niobium-doped tetragonal Hf0.5Zr0.5O2 (P42/nmc), 12.5% of cation sites occupied by Nb, with compensating vacancies on 3.12% of cation sites (σ = 0, single SQS configuration, Zr14Hf13Nb4O64) was studied in r²SCAN+rVV10 (remark: the tetragonal cell is distorted, and is tetragonal only on average), where its effective coordination number of O equals 3.1 and its mean bond length of O equals 2.113 Å.

SiMe3(OEt) adsorbed on amorphous SiO2 with 2.1 OSiMe3 and 2.1 OH per nm² (coverage 0.69 per nm², intact) was studied in r²SCAN+rVV10 (remark: not checked against measurements; one small patch, and a learned potential made the glass; the surface is metastable, as it has a lower form), where its adsorption energy (negative if bound) equals -1.02 eV.